crystal & symmetry & functional & bulk modulus [GPa] \\
\hline
Ni6InSb & P-6m2, #187 & DFT-HSE06 & 180 \\
ScAl2F9 & P-3m1, #164 & DFT-PBEsol & 115 \\
TiHfV2N4 & P3m1 & DFT-PBEsol & 241 \\
ordered Sn0.375Si0.625 & I-42m, #121 & DFT (LDA) & 71 \\
LaYSeP & R3m, #160 & PET-MAD-S 1.6 (machine-learned potential) & 71 \\
CsTaOI3Br & P1, #1 & SevenNet-l3i5+D3(BJ) (machine-learned potential) & 16 \\
Zn3CdSSe2Te & P1, #1 & PET-OMat-S (machine-learned potential) & 51 \\
Cd2Zn2SeTe3 & P3m1 & PET-OMat-S (machine-learned potential) & 39 \\
HfPtSi & Pnma, #62 & DFT-PBEsol & 210 \\
Co2PdAl3 & P4/mmm & AM05 & 185 \\
Ti3HfCN3 & P4/mmm, #123 & GFN1-xTB (tight binding) & 223 \\
ZrNbCB & P4/mmm, #123 & DFT-PBEsol & 237 \\
Cu2Al2Te2SeS & P1, #1 & PET-MAD-S 1.6 (machine-learned potential) & 62 \\
CaNiPdSi2 & I-4m2, #119 & PET-OMat-S (machine-learned potential) & 104 \\
SrNiZnAl2 & I4mm, #107 & PET-OMat-S (machine-learned potential) & 62 \\
AuRhO2 & R-3m, #166 & PET-OMAD-S (machine-learned potential) & 183 \\